1. orthorhombic LuPtSn (Pnma): r²SCAN atomic volume 21.1 Å³/atom